1. 3C-SiC: PBE+D3(BJ) energy relative to the R3m phase 0.35 meV per atom